First-principles data

With DFT-r2SCAN, we obtain for BeNaP [P6_3/mmc] an E_f of -0.59 eV/atom.